DFT results

Compound, Space group, Case, Theory, Remark, Result
gas-phase ion-pair formation e⁻ + MoO2Et → Mo(O)Et⁺ (rearranged) + O⁻ + e⁻, -, -, r2SCAN-D4//ωB97X-D3(BJ), not checked against measurements; a ground state's spin is unsure, minimum energy thermochemically required for the reaction at 0 K 12.84 eV
reaction H2O* + O* → 2 OH* on Si-terminated tetragonal MoSi2(112) precovered with 14.5 O per nm², -, supercell area of 1.24 nm², harmonic transition-state theory on r2SCAN+rVV10//rev-vdW-DF2, the same calculation in rev-vdW-DF2 missed its lab check on clean surfaces' barriers; the surface itself rearranges; the layer rearranges into a lower form than its reference; the layer has a lower arrangement that the search missed; may include a further rebuilding of the surface, base-10 logarithm of the per-site reverse rate constant in s⁻¹ at 300 °C and unit coverages 12.0
O-site N in amorphous Ga-Zn mixed oxide ([Ga]:[Zn] = 2:1), -, at an O site with original bond lengths of 1.81 and 1.88 Å (Ga–O) and 1.99 Å (Zn–O), DD-PBE0, "a learned potential made the glass; not checked against measurements, and a related check on crystals missed; one site in one model", (+1/-1) thermodynamic transition level below the conduction band edge 1.91 eV; (+1/-1) thermodynamic transition level above the valence band edge 2.74 eV
the gas-phase ion-pair formation e⁻ + WI → W⁺ + I⁻ + e⁻, -, -, CCSD(T)//ωB97X-D3(BJ), "not checked against measurements; includes a large, rough spin-orbit shift", minimum energy thermochemically required for the reaction at 0 K 7.52 eV
cubic BP, "F-43m, No. 216", "extrinsic (extra-plane) stacking fault on (111), image separation of 50 Å", HSE06 on r2SCAN geometries, a shift away from the gap comes only from the repetition, calculated bandgap narrowing 0.010 eV; valence band edge shift with respect to the perfect crystal 0.050 eV; ΔEc relative to the perfect crystal (positive = higher in energy) 0.039 eV
wurtzite GaN, -, "Mg_Ga-Sc_Ga pair, charge -1, Cs symmetry, local vibrational mode: the highest of 3, in a phonon gap", HSE06 at r2SCAN's lattice, "its lab check passed, but had no case like this", vibrational frequency in the harmonic approximation 382 1/cm
W5Si3, I4/mcm, "off-center N on W's site, the 16k W site", r2SCAN meta-GGA, not checked against measurements, "formation energy relative to the most stable N site in the extreme W-rich limit, where a native defect has zero formation energy 1.36 eV; formation energy relative to the most stable N site in the extreme Si-rich limit, where a native defect has zero formation energy 0.78 eV; formation energy relative to the most stable N site, at the midpoint of the chemical potential range 0.78 eV"
a (111) superlattice of perovskite SrTiO3 and SrHfO3, -, "3 and 1 cation planes in turn, stress-free, space group P-1, pseudocubic axes a ≤ b ≤ c, single domain at 0 K and fixed strain", DFT-LDA, the same calculation in r2SCAN+rVV10 missed its lab check; omits the quantum motion that keeps real SrTiO3 non-polar, lowest principal static dielectric constant 94.9; intermediate principal static dielectric constant 135; static dielectric constant εs (largest principal component) 175